formula & case & theory & remark & A_iso(⁶⁹Ga) [MHz] & b(⁶⁹Ga) (axial hf term, A∥ = a + 2b) [MHz] \\
\hline
wurtzite GaN & Mn atom occupying a Ga lattice site paired with an O atom occupying a N lattice site (Mn_Ga–O_N), charge +1, spin 2, about Cs symmetry, nucleus: Ga with 4 N at 1.93 to 1.95 Å, 3.23 Å from the atom with the most spin, mean of 2 alike & r2SCAN on HSE06 geometries & the isotropic part lacks core polarization; in a test radical the isotropic part was over 25% off the all-electron value & 18.6 & 1.21 \\